- CrP$_2$ (P6$_3$/mmc): PET-OMat-S (machine-learned potential) lowest zone-centre optic mode frequency (negative when imaginary) 119.1 cm⁻¹
- Ti2MnFeCu2Al2 (P-4m2): MACE-MPA-0 (machine-learned potential) lowest zone-centre optic mode frequency (negative when imaginary) 103.3 cm⁻¹
- Hf2Mg2C (R-3m): GGA-PBEsol lowest zone-centre optic mode frequency (negative when imaginary) 39.52 cm⁻¹
- Ga3Al2N2Sb3 (I-4m2): GGA-PBEsol lowest zone-centre optic mode frequency (negative when imaginary) 31.45 cm⁻¹
- Fe$_3$Zn$_2$Sn (P$\bar{3}$m1): PET-OMat-S (machine-learned potential) lowest zone-centre optic mode frequency (negative when imaginary) 58.79 cm⁻¹
- Ni$_8$GaGe$_2$ (Immm): GGA-PBEsol lowest zone-centre optic mode frequency (negative when imaginary) 92.05 cm⁻¹
- C10H2F4O2S (P-1), at 2 GPa: HSE06+D3(BJ) lowest zone-centre optic mode frequency (negative when imaginary) 58.01 cm⁻¹
- AgPt$_7$ (R$\bar{3}$m): SevenNet-l3i5 (machine-learned potential) lowest zone-centre optic mode frequency (negative when imaginary) 23.47 cm⁻¹
- YAuCu$_4$ (F$\bar{4}$3m): r2SCAN meta-GGA lowest zone-centre optic mode frequency (negative when imaginary) 89.57 cm⁻¹
- C$_{16}$H$_{12}$N$_2$O$_8$PtS$_4$ (P$\bar{1}$), pressurized to 8 GPa: rVV10 lowest zone-centre optic mode frequency (negative when imaginary) 78.79 cm⁻¹
- UBi$_2$O$_6$ (P$\bar{3}$m1), (0001) in-plane biaxial strain of +1.5%: GGA-PBEsol lowest zone-centre optic mode frequency (negative when imaginary) 64.65 cm⁻¹, direction-averaged optical dielectric constant 7.809, isotropically averaged refractive index n(λ → ∞) 2.795, birefringence n$_∥$ − n$_⊥$ relative to the optic axis -0.052
- InAl5As4P2 (P3m1): PET-OMAD-S (machine-learned potential) lowest zone-centre optic mode frequency (negative when imaginary) 39.00 cm⁻¹
- MoCr$_3$Al$_2$C$_2$ (P3m1): GGA-PBEsol lowest zone-centre optic mode frequency (negative when imaginary) 93.25 cm⁻¹
- Hf5In2Sn (I4/mmm): SevenNet-l3i5 (machine-learned potential) lowest zone-centre optic mode frequency (negative when imaginary) 64.22 cm⁻¹
- Zr$_3$MoSe$_6$ (R$\bar{3}$): PET-OMat-S (machine-learned potential) lowest zone-centre optic mode frequency (negative when imaginary) 98.51 cm⁻¹
- ordered Ge$_{0.5}$Si$_{0.5}$O$_2$ (I4$_1$md): GGA-PBEsol lowest zone-centre optic mode frequency (negative when imaginary) 183.1 cm⁻¹, direction-averaged optical dielectric constant 3.915, isotropically averaged refractive index n(λ → ∞) 1.978, birefringence n$_∥$ − n$_⊥$ relative to the optic axis 0.070
- MnV$_2$B$_4$ (Immm): MACE-MPA-0 (machine-learned potential) lowest zone-centre optic mode frequency (negative when imaginary) 172.9 cm⁻¹
- ordered Cd$_{0.25}$Hg$_{0.25}$Zn$_{0.5}$S (Pm): SevenNet-l3i5+D3(BJ) (machine-learned potential) lowest zone-centre optic mode frequency (negative when imaginary) 32.50 cm⁻¹
- Fe$_5$Ni$_3$ (Cmmm): MACE-MPA-0 (machine-learned potential) lowest zone-centre optic mode frequency (negative when imaginary) 120.9 cm⁻¹
- KH3Cu2S2O10 (C2/m): SevenNet-0 (machine-learned potential) lowest zone-centre optic mode frequency (negative when imaginary) -414.6 cm⁻¹
- Pd2CuSn (Fm-3m), on the lattice of Ni2CuSn: DFT-LDA lowest zone-centre optic mode frequency (negative when imaginary) 204.2 cm⁻¹
- Be$_3$HgS$_4$ (P$\bar{4}$3m): r2SCAN meta-GGA lowest zone-centre optic mode frequency (negative when imaginary) 87.01 cm⁻¹
- Nb$_4$Ir$_3$Pt (P2/m): PET-MAD-S 1.6 (machine-learned potential) lowest zone-centre optic mode frequency (negative when imaginary) 62.00 cm⁻¹
- SnPbSSe (P2/m): MACE-MPA-0 (machine-learned potential) lowest zone-centre optic mode frequency (negative when imaginary) -73.43 cm⁻¹
- V$_3$CdN$_2$ (P6$_3$/mmc): SevenNet-0 (machine-learned potential) lowest zone-centre optic mode frequency (negative when imaginary) 22.51 cm⁻¹
- Pd4Si (P4/nmm): MACE-MPA-0 (machine-learned potential) lowest zone-centre optic mode frequency (negative when imaginary) 71.07 cm⁻¹
- Ni$_6$InSb (P4/mmm): PET-OMat-S (machine-learned potential) lowest zone-centre optic mode frequency (negative when imaginary) 109.5 cm⁻¹
- Ca$_3$MgZn$_2$N$_2$P$_2$ (Pm): PET-OMat-S (machine-learned potential) lowest zone-centre optic mode frequency (negative when imaginary) 65.95 cm⁻¹
- BaSrLaRuO$_6$ (F$\bar{4}$3m): HSE06 hybrid DFT (remark: not the ground state) lowest zone-centre optic mode frequency (negative when imaginary) -154.4 cm⁻¹
- Hf3Zr3VBi2 (P-62m): PET-OMat-S (machine-learned potential) lowest zone-centre optic mode frequency (negative when imaginary) 57.88 cm⁻¹
- Ti$_2$Co$_3$Zn (R$\bar{3}$m): r2SCAN meta-GGA lowest zone-centre optic mode frequency (negative when imaginary) -67.55 cm⁻¹
- Hf$_2$Pd$_3$Ag (P4mm): GGA-PBEsol lowest zone-centre optic mode frequency (negative when imaginary) 79.21 cm⁻¹